formula & symmetry & method & remark & average volume per atom [Å³/atom] \\
\hline
Co$_6$WTa$_5$ & Immm & HSE & doubtful: a missing or small moment may come from starting with too little spin, or none & 14 \\